Computed values

Task: estimate the r2SCAN result for the FeGa7Al24N32(010) surface [Cm, no. 8].
Answer: surface energy γ 2.43 J/m²

Q: What does PBEsol give for the (20-1) surface of InHf6N3 [P21/m]?
A: The surface energy γ is 1.55 J/m².

Task: estimate the r2SCAN result for the Pb2TeO5(110) surface [C2/c, no. 15].
Answer: surface energy γ 0.44 J/m²

Task: estimate the r²SCAN+U+rVV10 result for the (10-1) surface of CuMn2O5 [C2/c] (remark: perhaps lowered by a distortion).
Answer: surface energy γ 1.52 J/m²

Task: estimate the r2SCAN result for the Y4N3(01-18) surface [R-3m, no. 166].
Answer: surface energy γ 1.10 J/m²

Task: estimate the r2SCAN result for the (10-10) surface of Ti8Sb [R-3].
Answer: surface energy γ 1.78 J/m²

Task: estimate the r2SCAN result for the La5Pb3C(10-11) surface [P6_3/mcm, no. 193].
Answer: surface energy γ 0.80 J/m²

Task: estimate the r2SCAN result for the (001) surface of Sm(CO3)(OH) [P212121].
Answer: surface energy γ 0.44 J/m²

Task: estimate the PBEsol result for the Ta3Ga2N(310) surface [P4_132, no. 213].
Answer: surface energy γ 2.23 J/m²

Q: What does r²SCAN+rVV10 give for the ottemannite ditin trisulfide(101) surface?
A: The surface energy γ is 0.29 J/m².

Q: What does r2SCAN give for the TaZn3(311) surface [Pm-3m, no. 221]?
A: The surface energy γ is 2.25 J/m².

Task: estimate the r²SCAN+rVV10 result for the (010) surface of HgTa2O6 [Pbcn].
Answer: surface energy γ 0.96 J/m²

Q: What does r2SCAN give for the (101) surface of RhGe [Pnma]?
A: The surface energy γ is 1.56 J/m².

Task: estimate the r2SCAN result for the (101) surface of ZnGaGeAs3 [P2221].
Answer: surface energy γ 0.81 J/m²

Task: estimate the r2SCAN result for the B2 ScCu(100) surface.
Answer: surface energy γ 1.73 J/m²

Task: estimate the r2SCAN result for the (11-22) surface of LaPd5 [P6/mmm].
Answer: surface energy γ 1.51 J/m²